Calculated properties

crystal	case	theory	length of the shortest adsorbate-to-surface C-Zr bond [Å]	largest-magnitude change in C-C bond length on adsorption (signed) [Å]	largest adsorption-induced change in C-H bond length [Å]
C2H4 adsorbed on hydroxylated monoclinic ZrO2(-111), with 4.5 bridging OH per nm²	coverage 0.75 per nm², intact	r2SCAN+rVV10	3.00	0.007	0.003